crystal & space group & method & cell volume per atom [Å³ per atom] \\
\hline
Mn₅Al₈ & #12 & r2SCAN & 13.9 \\
Li4MgO3 & R-3m & r2SCAN & 8.2 \\